When the reaction SiN(CH3)2* → N(CH3)2* + Si* on Ru/Si-terminated CsCl-type RuSi(110) precovered with 14.4 Si per nm² (A = 0.97 nm²) is calculated with rev-vdW-DF2 (remark: this method missed its lab check on clean surfaces' barriers; the surface itself rearranges), the reaction barrier measured from the adsorbed reactant is 0.80 eV and the transition-state energy relative to that on the clean surface, both referenced to the gas phase is 0.34 eV.
When a Si atom (bonded to 3 O at 1.58 to 1.62 Å and 1 Cl at 2.00 Å; bonded to the added Cl; 4.2 Å into the amorphous SiO2 from the interface) at a Si dangling bond (backed by three O) with added Cl (charge 0; 4.6 Å into the amorphous SiO2 from the interface) in a stack of SiO2/Si0.75Ge0.25(110) strained to Si is calculated with PBEsol ΔSCF on HSE06 geometries (remark: atoms' shifts narrowly missed their lab check; one small model of the interface; the frozen core made Si's shifts 12% too large in test molecules), the Si 2p core-level shift relative to the same atom in the defect-free structure is 0.49 eV, the initial-state contribution to the Si 2p core-level shift relative to the same atom without the defect is 0.64 eV and the core-hole screening contribution to the Si 2p shift with respect to the same atom in the absence of the defect is -0.15 eV.
We ran ωB97M-V/SMD//B3LYP-D4 on the aqueous oxidation of the Si-Ge bond of SiH(OH)2-GeH3 (a cluster model of SiGe) by H2SO5 (3 further explicit waters, etchant at 1 mol/L, its parts already together, multistep oxidation) (remark: this method missed its lab check) and found that its electronic energy ΔE of the prereaction complex referenced to the free reactants is -43.6 kJ mol⁻¹, its electronic energy change from the isolated reactants to the first TS (silicon–oxygen bond formation and 2 hydrogen transfers) is 14.2 kJ mol⁻¹, its electronic energy of intermediate 1 (adduct) referenced to the infinitely separated reactants is -20.3 kJ mol⁻¹, its electronic energy of TS2 (H transfer) relative to the separated reactants is -7.6 kJ mol⁻¹, its ΔE_elec of INT2 (adduct) vs. separated reactants is -9.4 kJ mol⁻¹ and its electronic energy of the third transition state relative to the separated reactants (Ge-O forms, Si-Ge breaks, O-O breaks and H transfer) is 34.4 kJ/mol.
We ran HSE06-D3(BJ)//r²SCAN+rVV10 on the reaction Mg(C2H5)* + F* + Zn(C2H5)2(g) → Mg(C2H5)2* + ZnF(C2H5)(g) at a top Mg atom (originally bonded to 5 F) on (110) facet of MgF2 (cell area 1.58 nm²) (remark: not checked against measurements) and found that its ΔE_rxn for the ligand-uptake step is 2.47 eV.
When aqueous PAA/HF oxidation of the edge SiHF-Si bond on an H-terminated Si10 cage representing Si(100) (stepwise oxidation by 1 molar preassociated etchant with 3 added explicit waters) is calculated with PBE0-D3(BJ)/SMD//B3LYP-D4 (remark: this method missed its lab check; the change with temperature is unreliable), the log10 of the reaction rate per bond in 1/s from the Eyring equation at 80 °C with the preassociated etchant complex at 1 M is 1.5.
We ran DFT-r2SCAN on interstitial Ar diffusion in cuprite Cu2O (path: the lowest for long-range travel, charge 0) (remark: an unconfirmed saddle; not checked against measurements) and found that its migration barrier E_m is 0.09 eV.
We ran B3LYP-D4/C-PCM on the aqueous cleavage of the Si-N bond of Si(NH2)3-NH2 (a cluster model of silicon nitride) by HF2⁻ (no further explicit waters, etchant at 1 mol/L, associative path) (remark: this method missed its lab check; with so few waters the barrier may be far off; ωB97M-V's Si-N barriers are far below those from measured etch rates) and found that its rise in G at 25 °C evaluated between the same two points as the ωB97M-V barrier is 69.3 kJ mol⁻¹.
We ran ωB97X-D3(BJ) on the transition state of the gas-phase abstraction Ir(Me-amd)(CO)2 + Cl → Ir(CH3NC(CH3)NCH2)(CO)2 + HCl (doublet path; Me-amd: N,N'-dimethylacetamidinate) and found that its total spin population on the atoms of the first reactant is 0.73.
We ran r²SCAN+rVV10 on rescaled rev-vdW-DF2 geometries on Nb in place of one Cu atom 2.5 Å below the Cu(110) surface (remark: the same calculation in rev-vdW-DF2 missed its lab check on pure metals) and found that its Nb_Cu defect formation energy with chemical potentials from solid Nb and solid Cu is 1.12 eV and its ΔE_seg (this site minus the equivalent site at 3.7 Å depth) is -0.19 eV.
When the reaction H2O → OH* + H* (dissociative adsorption) on bare β-Si3N4(0001) (simulation cell of area 1.50 nm²) is calculated with HSE06-D3(BJ)//r²SCAN+rVV10 (remark: not checked against measurements), the reaction energy from separated reactants to product at the most stable site found is -4.13 eV.
We ran DFT-HSE06 on In_{Hf}–F_{O} in monoclinic HfO2 (P21/c) (charge -1, spin 1/2, on the O site with 3 Hf at a mean 2.08 Å, about C1 symmetry, nucleus: O with 3 Hf at 2.07 to 2.19 Å and 1 In at 2.41 Å, 2.41 Å from the atom with the most spin) (remark: this charge is never the stable one) and found that its p-orbital spin population in the atom's PAW sphere is 0.015 electrons.
We ran DD-r²SCAN on Zr_{Ga}–C_{O} in β-Ga2O3 (global-minimum configuration found for each charge state) (remark: the pair may not be bound; not checked against measurements) and found that its min eig(P_ij), elastic dipole tensor, q = +1, E_F − E_VBM = 0 (positive for expansion) is 0.3 eV, its P_2 (principal elastic dipole components ordered P_1 ≤ P_2 ≤ P_3, positive = expansive), q = +1, E_F = E_VBM is 19.5 eV and its largest eigenvalue of the defect force-dipole tensor at charge +1, with the Fermi level at the valence band edge (positive when the defect expands the lattice) is 20.0 eV.
We ran r²SCAN with HSE06 band edges on a Gd_{Sr} center in cubic SrTiO3 (Pm-3m) (best-case growth conditions for incorporation, μ_Gd = -2.57 eV and μ_Sr = -2.26 eV with the elemental standard states as zero) (remark: the guest's 4f shell is frozen; not checked against measurements) and found that its defect formation energy of the +1 charge state for E_F at the valence band edge is -3.36 eV and its formation energy with the Fermi level at midgap is -1.69 eV.
We ran DD-PBE0 on HSE06 geometries on V_{Ga}–Sc_{Ga} in alpha-GaN (charge -1, spin 1, about Cs symmetry, nucleus: N with 3 Ga at 1.92 to 1.93 Å, with the most spin, mean of 2 alike) and found that its ¹⁴N Fermi contact hyperfine constant is 17.1 MHz, its dipolar hyperfine coupling T of ¹⁴N (A∥ = A_iso + 2T) is 18.7 MHz, its ¹⁴N NQCC is 3.91 MHz and its Voronoi spin population of the atom is 0.817 electrons.
We ran B2GP-PLYP-D3(BJ)//ωB97X-D3(BJ) on the gas-phase dissociative ionization e⁻ + TeH(NEt2) → Te(NEt2) + H⁺ + 2 e⁻ (remark: not checked against measurements) and found that its minimum energy thermochemically required for the reaction at 0 K is 15.94 eV.
When the gas-phase oxidative addition Ru(C2H5)Cp(CO) + HF → RuH(C2H5)CpF(CO) is calculated with ωB97M-V//ωB97X-D3(BJ) (remark: this method missed its lab check on activation energies; part of the path wasn't followed, so the barrier may be higher), the Δ‡H at 298 K (singlet PES, referenced to separated reactants) is 86.3 kJ mol⁻¹.
When the reaction Zr-O + HBr → Zr-Br + H-O of one molecule with one Zr-O bond in ZrO2 (amorphous) (site selected for a low-lying product state, Zr–O distance 2.01 Å, first shell of 7 O for the attacked Zr and 2 Zr for the leaving O, Zr–O–Zr = 146°) is calculated with PBE0-D3(BJ) on r²SCAN+rVV10 geometries (remark: the same calculation in r2SCAN+rVV10 missed its lab check on reaction energies; a learned potential made the glass; other bonds change too; the search is unsure in glasses with a metal; the molecule falls apart with no barrier; the attacked bond doesn't fully break), the reaction energy relative to the gas-phase molecule and the pristine glass (negative = exothermic) is -0.74 eV.
We ran rev-vdW-DF2 on the reaction CoCp2(g) + 2 SiH3CH3(g) → CoSi2(s) + 6 C2H2(g) + 5 H2(g) (remark: this method missed its lab check, putting depositions too far uphill) and found that its reaction energy (electronic) is 12.37 eV, its reaction free energy at 200 °C with each gas at 1 bar is 6.13 eV, its reaction free energy at 300 °C with each gas at 1 bar is 5.03 eV and its reaction free energy at 400 °C with each gas at 1 bar is 3.90 eV.
When NbAl3 (I4/mmm) (D022 structure, uniaxial tension along [001] at a constant hydrostatic pressure of 4 GPa, all other stress components relaxed, stress and strain measured from the hydrostatic state) is calculated with DFT-r2SCAN, the enthalpy per atom at 1% tensile strain relative to zero strain is 1.4 meV atom⁻¹, the enthalpy per atom at 2.5% tensile strain relative to zero strain is 8.7 meV atom⁻¹, the enthalpy per atom at 5% tensile strain relative to zero strain is 33.5 meV atom⁻¹, the enthalpy per atom at 7.5% tensile strain relative to zero strain is 72.6 meV atom⁻¹, the enthalpy per atom at 10% tensile strain relative to zero strain is 124.0 meV atom⁻¹ and the enthalpy per atom at 12.5% tensile strain relative to zero strain is 185.6 meV atom⁻¹.
When a substrate-free Hf0.5Zr0.5O2 film 6 cation layers thick, cut parallel to the (100) plane of the non-polar Pbcn crystal (Miller indices referred to a 4.9 × 5.7 × 5.2 Å cell, alternating Hf and Zr planes, 1 O replaced by NH per 30 Å² cell on each surface) is calculated with one-shot HSE06 on r²SCAN+rVV10 orbitals and geometries (remark: this method missed its lab check; it may have no barrier to the lower form; sensitive to the arrangement of H; only metastable; the k-mesh can miss a band edge), the ionization energy from the bulk VBM averaged over both surfaces is 7.55 eV.
We ran PBEsol on HSE06 geometries on a Cd_{Si} center in quartz (SiO2) (P3221) (charge +2, spin 2, about C2 symmetry, nucleus: Si with 4 O at 1.58 to 1.68 Å, 1.68 Å from the atom with the most spin, mean of 4 alike) (remark: a lower, rearranged state exists; the ground state is unsure) and found that its Voronoi spin population of the atom is -0.011 electrons.
We ran HISS on C substituting for O, with H added, near the a-Al2O3/a-InGaZnO4 interface (a-InGaZnO4 side of interface 2, d = 0.1 Å) (remark: one site in one model; includes a wider rearrangement of the stack; an unsure charge correction; its depth differs with its charge; the passivant doesn't stay bonded at the defect; not checked against measurements) and found that its passivation reaction energy referenced to H2 molecules, with the Fermi level at mid-gap of amorphous InGaZnO4 (negative = exothermic) is -1.72 eV.
We ran HSE06-D3(BJ)//r²SCAN+rVV10 on the etch step SF4(g) → F (on 1 Al) + SF3 (on 1 O) (SF4 breaking its S-F bond) on bare amorphous Al2O3 (1.11 nm² cell) (remark: one patch of a glass that a learned potential made) and found that its theoretical E_g of the thin slab before reaction, surface states included is 5.36 eV, its slab HOMO energy vs. vacuum before the reaction step is -8.05 eV, its lowest unoccupied level of the slab relative to the vacuum level before reaction is -2.69 eV and its theoretical band gap of the thin slab with adsorbed products, including surface states is 5.45 eV.
We ran HISS on a C_{O} center in B4 ZnO (total magnetization (μB): 0 for q = +4, 1 for q = +3) (remark: the same atoms are lower as another defect; one charge is never the lowest (negative U); an unsure charge correction; such values missed their lab check) and found that its vertical optical ionization energy, electron to the conduction band, initial charge state +3 is 2.87 eV and its photon energy of vertical emission on hole capture at charge +3, if radiative is 0.59 eV.